{"compound": "TiFe2B2", "space_group": "Pmm2", "method": "r²SCAN", "calculated density [g cm⁻³]": 6.05, "ΔE vs. competing phases [meV atom⁻¹]": 77, "crystal binding energy relative to isolated atoms [eV per atom]": 5.87, "DOS at the Fermi level [per eV per atom]": 0.37}
{"compound": "Li2S3Si", "space_group": "Cmc2_1, orthorhombic", "experiment": "density 1.97 g/cm³ (equilibrium orthorhombic, calculated from lattice parameters)", "method": "r²SCAN", "calculated density [g cm⁻³]": 1.95, "ΔE vs. competing phases [meV atom⁻¹]": -10, "crystal binding energy relative to isolated atoms [eV per atom]": 3.99}
{"compound": "AuGaO3Zn", "space_group": "R3m, rhombohedral", "method": "r²SCAN", "calculated density [g cm⁻³]": 8.77, "crystal binding energy relative to isolated atoms [eV per atom]": 4.12}
{"compound": "Cl6FeK2", "space_group": "Fm-3m, cubic", "method": "PBE", "calculated density [g cm⁻³]": 2.41, "ΔE vs. competing phases [meV atom⁻¹]": 21, "crystal binding energy relative to isolated atoms [eV per atom]": 2.97, "DOS at the Fermi level [per eV per atom]": 0.39}
{"compound": "Co2Fe10P5", "space_group": "C2/m, monoclinic", "method": "r²SCAN", "calculated density [g cm⁻³]": 7.09, "ΔE vs. competing phases [meV atom⁻¹]": 126, "crystal binding energy relative to isolated atoms [eV per atom]": 4.50, "DOS at the Fermi level [per eV per atom]": 0.58}
{"compound": "CrNpO6", "space_group": "P4_2/m, tetragonal", "method": "PBEsol", "calculated density [g cm⁻³]": 3.99, "DOS at the Fermi level [per eV per atom]": 0.92}
{"compound": "chalcopyrite lithium gallium telluride", "space_group": "I-42d, tetragonal", "method": "r2SCAN+rVV10", "calculated density [g cm⁻³]": 4.67, "ΔE vs. competing phases [meV atom⁻¹]": -20, "crystal binding energy relative to isolated atoms [eV per atom]": 3.13}
{"compound": "Br2ILa2", "space_group": "C2/m, monoclinic", "method": "r2SCAN+rVV10", "calculated density [g cm⁻³]": 5.25, "ΔE vs. competing phases [meV atom⁻¹]": 65, "crystal binding energy relative to isolated atoms [eV per atom]": 4.27}